With MACE-MPA-0 (machine-learned potential), we obtain for a neutral lithium-on-magnesium antisite defect (Li<sub>Mg</sub>) in rhombohedral ordered LiMg<sub>0.5</sub>Zn<sub>0.5</sub>Ag<sub>2</sub> (space group R-3m) (32-atom cell, from the pure elements) an energy of formation of 0.0 eV.
Calculations on a neutral N vacancy (next to 3 Ge and 1 Si) in SnGe4SiN8 (space group C2/m) (28-atom cell, from the pure elements) with LDA (remark: doubtful: it includes the strain energy of another functional's geometry) yield an energy of formation of 3.3 eV.
Calculations on a neutral missing silicon atom (v<sub>Si</sub>) in sillimanite (Al<sub>2</sub>SiO<sub>5</sub>) (32-atom cell, from the pure elements) with revPBE (remark: doubtful: it includes the strain energy of another functional's geometry) yield an energy of formation of 13.8 eV.
Calculations on a neutral Si vacancy (next to 3 Mo, 5 Si and 2 W) in W3MoSi8 (space group Cmmm) (36-atom cell, from the pure elements) with PBE yield an energy of formation of 2.5 eV.
Calculations on a neutral oxygen self-interstitial (O<sub>i</sub>) in tetragonal La<sub>2</sub>BiO<sub>2</sub> (space group I4/mmm) (25-atom cell, from the pure elements) with PBEsol yield an energy of formation of -2.6 eV.
With r²SCAN, we obtain for a neutral O vacancy (next to 1 Ta and 2 Y) in YTaO4 (space group I-4m2) (30-atom cell, from the pure elements) an energy of formation of 6.8 eV.
Calculations on a neutral O vacancy (4-fold site) in monoclinic HfO2 (space group P21/c) (24-atom cell, Hf-rich) with PBE yield an energy of formation of 1.0 eV.
Calculations on a neutral Sn interstitial in Ag9Ga2Sn (space group P-3) (36-atom cell, from the pure elements) with r²SCAN (remark: doubtful: the cell, or its vacuum, may be too small for this result) yield an energy of formation of 1.7 eV.
With PBE, we obtain for a neutral missing gallium atom (v<sub>Ga</sub>) (site 2 of 5) in trigonal Ga<sub>5</sub>AlAs<sub>6</sub> (space group P3m1) (36-atom cell, from the pure elements) (remark: doubtful) an energy of formation of 3.3 eV.
With MACE-MPA-0 (machine-learned potential), we obtain for a neutral tellurium self-interstitial (Te<sub>i</sub>) in hexagonal molybdenum ditelluride (24-atom cell, Te-rich) (remark: doubtful: it includes the strain energy of another functional's geometry) an energy of formation of 2.4 eV.
With RPBE, we obtain for a neutral Se-on-S antisite (next to 3 Mo) in TiMoS2Se2 (space group P3m1) (24-atom cell, from the pure elements) (remark: doubtful: it includes the strain energy of another functional's geometry) an energy of formation of 0.2 eV.
Calculations on a neutral Zn vacancy (site 5 of 7) in HgZn7S6Se2 (space group Cm) (32-atom cell, from the pure elements) with PBE yield an energy of formation of 3.3 eV.
With PET-OMat-S (machine-learned potential), we obtain for a neutral missing carbon atom (v<sub>C</sub>) in rhombohedral TaNbCN (space group R3m) (28-atom cell, from the pure elements) an energy of formation of 0.9 eV.
With SevenNet-l3i5 (machine-learned potential), we obtain for a neutral missing oxygen atom (v<sub>O</sub>) (next to 1 Ge and 2 Si) in orthorhombic ordered Ge<sub>0.5</sub>Si<sub>0.5</sub>O<sub>2</sub> (space group Pmmm) (36-atom cell, from the pure elements) an energy of formation of 4.4 eV.
With PBE, we obtain for a neutral missing lead atom (v<sub>Pb</sub>) (3-fold site) in phoenicochroite (CrPb<sub>2</sub>O<sub>5</sub>) (32-atom cell, from the pure elements) an energy of formation of 3.8 eV.
With PBEsol+D3(BJ), we obtain for a neutral missing sodium atom (v<sub>Na</sub>) in rhombohedral NaNCO (space group R3m) (32-atom cell, from the pure elements) (remark: doubtful: it includes the strain energy of another functional's geometry) an energy of formation of 5.1 eV.